First-principles data

At the r2SCAN+rVV10 level, the reaction P(SiH3)3(g) → P(SiH3)2* + SiH3* (dissociative adsorption) at two bonded surface atoms (bare Ge and bare Ge) on Ge(110) with H termination away from the reaction site (1.36 nm² slab cell) shows a P-Ge internuclear distance across the new bond in the optimized product structure of 2.38 Å and a Si-Ge internuclear distance across the new bond in the optimized product structure of 2.40 Å. According to r2SCAN+rVV10, the reaction PH3(g) + Cl* → PH2* + HCl(g) (exchange with a surface group; the two bonds swap partners) at a surface Ge atom next to Si on Si(001)-(2×1):Cl (2.36 nm² slab cell) has a P-Ge internuclear distance across the new bond in the optimized product structure of 2.33 Å.